We ran r2SCAN meta-GGA on Ir5Si3 (Pbam) and found that its magnetic moment is 0.00 μB/atom.

We ran r2SCAN meta-GGA on Pd₆Ra₉O₂ (R3̄, #148) and found that its magnetic moment is 0.00 μB/atom.

We ran optB86b-vdW on Sr3BeIn8I32 (Cm) and found that its V/N is 43.6 Å3/atom.

We ran r2SCAN meta-GGA on Mg₇CaSi₈As₁₆ (P1, #1) and found that its bulk modulus is 62 GPa.

We ran r2SCAN meta-GGA on As2O5 (C2/c) and found that its bulk modulus is 113 GPa. Experiment gives As2O5 (P212121) a bulk modulus of 78.1 GPa.

When Ge₄Te₃Se₄ (P3̄, #147) is calculated with r²SCAN+rVV10, the heat of formation is -0.12 eV atom⁻¹.

We ran r²SCAN+rVV10 on Al₂CuLiTe₄ (I4̄, #82) and found that its magnetic moment is 0.00 μB/atom.

We ran r2SCAN meta-GGA on MgCdZn2S4 (Pmm2) and found that its V/N is 21.7 Å3/atom.